DFT results

compound & system & method & remark & Mo 3d5/2 BE (vs. E$_{F}$, one-point calibration to experiment) [eV] & molybdenum 3d5/2 core-electron binding energy shift (ΔCEBE) from the same level in the substrate [eV] \\
\hline
bare (110)-oriented molybdenum surface & surface Mo atom (bonded to 10 Mo, and to B and Cl of the adsorbate; 0.1 Å above the adsorbate-free surface's top heavy atom; one of 2 alike) beside reacted BCl3 (split into BCl (on Mo) and 2 × Cl (on Mo)), coverage 0.89 per nm² & RPBE ΔSCF on r2SCAN+rVV10 geometries & its lab check passed, but had no case like this; other products may be lower & 227.72 & -0.17 \\